First-principles data

According to r2SCAN+rVV10, C15H15F3N2O2S [P-1, #2] has a calculated energy gap of 2.97 eV. At the r2SCAN+U level, NiBa2TeO6 [R-3m, #166] shows a magnetization M of 0.00 Bohr magnetons per atom. According to r2SCAN, the V-Mo-Mn compound V3MoMn4 [Pmmm, #47] has an absorption cross section per unit volume of a small sphere in water from 400 to 700 nm of 9.2 μm²/μm³ and an absorption cross section per unit volume of a small sphere in water from 700 to 1350 nm of 5.7 μm²/μm³. According to r2SCAN, Mo2Cr3B4 (molybdenum chromium boride) [P21/c, #14] has a stiffness matrix element C11 of 550 GPa, a stiffness matrix element C12 of 189 GPa, a stiffness matrix element C13 of 192 GPa, a stiffness matrix element C22 of 534 GPa, a stiffness matrix element C23 of 174 GPa and a stiffness matrix element C33 of 465 GPa. According to r2SCAN, CeCs2Ge3O9 [P63/m, #176] has a calculated smallest direct band-gap energy Eg,dir of 2.62 eV. At the r2SCAN+rVV10 level, SnTe2 (tin ditelluride) [P-3m1, #164] shows a L* value of 70, an a* of -3, a CIE b* of 8 and a C* of 9. According to r2SCAN, Ga2MoO6 (gallium molybdenum oxide) [P42/mnm, #136] has a shear modulus of elasticity of 104 GPa, a modulus of elasticity in tension of 269 GPa, a negative ratio of transverse to axial strain of 0.30, a density of 5.93 g cm⁻³, a bulk modulus of 217 GPa and a universal elastic anisotropy (AU) of 1.4. According to r2SCAN, SrCuGe (strontium copper germanide) [Imm2, #44] has a shortest Cu–Ge distance of 2.57 Å, a shortest Sr–Ge distance of 3.11 Å and a shortest Sr–Cu distance of 3.14 Å.